Computed values

1. tetragonal RuPtGa2 [P4/mmm]: r²SCAN (remark: metallic, and in good metals electrons carry most of the heat) electronic thermal conductivity by Wiedemann Franz at 300 K 53 W/(m K), bulk over shear modulus 3.23, longitudinal sound speed 4.83 km/s, transverse sound speed 2.26 km/s, mean sound speed 2.54 km/s, Debye temperature 314 K, minimum lattice thermal conductivity 0.89 W/(m K)
2. cubic CrMnFeSb [F-43m]: r²SCAN states at the Fermi level 0.28 per eV per atom
3. MgAu6Ga [P4/mmm]: r²SCAN reflectance (450 nm) 53 %, reflectance (550 nm) 57 %, reflectance (633 nm) 65 %, reflectance (650 nm) 68 %
4. Co6(P3O10)(P2O7)2 [P21/m]: r²SCAN+U mean Bader charge (Co) 1.57 e, mean Bader charge (P) 3.89 e, mean Bader charge (O) -1.53 e
5. tetragonal Sc2PdIn [P4/mmm]: r²SCAN resistivity times mean free path along worst axis 14.3 ×10⁻¹⁶ Ω m²
6. orthorhombic Zr3AlO [Cmcm]: r²SCAN permittivity at 633 nm (ε1) 4.6, permittivity at 633 nm (ε2) 19
7. monoclinic Hg2CdTe3 [Cc]: HSE06 with spin–orbit coupling electron mass in the lightest direction 0.028 m_e, electron mass in the heaviest direction 0.031 m_e, electron density of states mass 0.024 m_e, effective density of conduction states at 300 K 9.2e+16 per cm³
8. CaCoTeO6 [Cc]: r²SCAN+U site moments (Co) 0.91 μB
9. orthorhombic La4IrTe3 [Cmmm]: r²SCAN+rVV10 electrons per atom (filled shells, La 5d) 2.1, band centre from the Fermi level (filled shells, La 5d) -2.69 eV, electrons per atom (filled shells, La 4f) 0.2, band centre from the Fermi level (filled shells, La 4f) -2.27 eV, electrons per atom (filled shells, Ir 5d) 8.0, band centre from the Fermi level (filled shells, Ir 5d) -2.49 eV
10. tetragonal RhPd3Pt2 [P4/mmm]: r²SCAN electrons per atom (filled shells, Rh 4d) 8.1, band centre from the Fermi level (filled shells, Rh 4d) -2.64 eV, electrons per atom (filled shells, Pd 4d) 9.2, band centre from the Fermi level (filled shells, Pd 4d) -2.92 eV, electrons per atom (filled shells, Pt 5d) 9.0, band centre from the Fermi level (filled shells, Pt 5d) -3.07 eV
11. trigonal SrAgAlF6 [P-31c]: r²SCAN electron density of states mass 0.60 m_e, effective density of conduction states at 300 K 1.2e+19 per cm³, distance to the next conduction band 1.13 eV, hole density of states mass 44 m_e, effective density of valence states at 300 K 7.4e+21 per cm³, distance to the next valence band 0.00 eV
12. orthorhombic CaLaCuSeS2 [Cmcm]: r²SCAN electron effective mass 0.87 m_e